DFT results

We ran r²SCAN+rVV10 on the reaction H2S(g) → SH* + H* (dissociative adsorption; SH goes to the In atom and H to the P atom) at the two atoms of one dimer (bare In and bare P) on bare InP(001)(2×4) mixed-dimer surface (2.77 nm² surface cell) and found that its r(S-In), bond formed, in the product geometry is 2.44 angstrom and its r(H-P), bond formed, in the product geometry is 1.42 angstrom.